Crystal	Space group	Case	Method	off-centre displacement of the Zn atom at charge +2 [Å]
ordered Hf0.5Zr0.5O2	P21, No. 4	Zn(Hf) center, atomically ordered alloy	DFT-HSE06	0.48